Task: estimate the HSE06 hybrid DFT result for CsMgBeBr5 [P1] (on the lattice of CsMgBeCl5) (remark: without LO-TO splitting).
Answer: ω_max(Γ) 563 1/cm